PBEsol predicts that a (001) film of NiYMg2 (film thickness ~12 Å, plane indexed on the ordered lattice, Zn replacing the outermost Mg atoms) has a density of electronic states g(E) within roughly 0.2 eV on either side of the Fermi level of 0.578 states/eV per atom.
HSE06 predicts that a (10-10) film of LaScPd2Ga2 (about 12 Å thick, with In for the outermost Ga) has a density of electronic states g(E) within roughly 0.2 eV on either side of the Fermi level of 0.516 states/eV per atom.